First-principles data

Task: estimate the r²SCAN+rVV10 result for PbEu2I6 in R-3m.
Answer: absolute value of the spin moment μ_S at the Eu site (SOC included) 6.89 Bohr magnetons and total spin magnetic moment with spin-orbit coupling 13.92 μB per formula unit

Task: estimate the DFT-r2SCAN result for orthorhombic Mg3ReN4 in Pmn21, no. 31.
Answer: absolute value of the spin moment μ_S at the Re site (SOC included) 0.36 Bohr magnetons and total spin magnetic moment with spin-orbit coupling 0.97 μB per formula unit